DFT results

compound	space group	system	lab value	theory	result
SrP₂O₆	C2/m, monoclinic	-	SrP2O6 (amorphous): refractive index = 1.5614 (at 546 nm, metaphosphate glass)	r²SCAN+D3(BJ)-ATM	lowest q = 0 optical phonon frequency ν_opt (minus sign if imaginary) -194.1 cm-1; orientationally averaged electronic relative permittivity εr,∞ 3.148; polarization-averaged long-wavelength refractive index 1.774
HgP₂	P6₃/mmc, hexagonal	at p = 4 GPa	-	r²SCAN+D3(BJ)	lowest q = 0 optical phonon frequency ν_opt (minus sign if imaginary) 21.29 cm-1
TaNb2Sb3	Imm2	-	-	PBEsol	lowest q = 0 optical phonon frequency ν_opt (minus sign if imaginary) 42.48 cm-1
ScNbO4	P2/c	on the lattice of AlNbO4	-	PBEsol	lowest q = 0 optical phonon frequency ν_opt (minus sign if imaginary) -118.5 cm-1; orientationally averaged electronic relative permittivity εr,∞ 5.705; polarization-averaged long-wavelength refractive index 2.389